Calculated properties

Q: What does PBEsol give for antisite disorder in Pd2Si (P-62m) (long-range order parameter 0.76, where 1 is ordered and 0 random) (remark: the lattice partly rebuilt itself on relaxing; a cell changed shape, which a film might not allow; not fully relaxed)?
A: The electronic density of states at the Fermi energy, N(E_F) is 0.28 states/(eV atom) and the E − E_perfect per atom is 0.148 eV atom⁻¹.

Q: What does PBEsol on rescaled r²SCAN geometries give for a freestanding (110) thin film (t = 2.95 nm) of RuAl (Pm-3m, #221) (14-atomic-layer-thick film) (remark: functionals differ widely on its moments)?
A: The electronic density of states at the Fermi energy, N(E_F) is 0.815 states/(eV atom).

Task: estimate the r²SCAN result for a free-standing 1.07 nm diameter [111] nanowire of NiAl (Pm-3m) (38 atoms per repeat, as Al19Ni19).
Answer: electronic density of states at the Fermi energy, N(E_F) 0.366 states/(eV atom)

Q: What does r²SCAN on PBEsol geometries give for randomly located nitrogen interstitial defects (N_i) in NiSi2 (Fm-3m, #225) (5.8 defects per 100 lattice sites) (remark: not fully relaxed)?
A: The electronic density of states at the Fermi energy, N(E_F) is 0.23 states/(eV atom).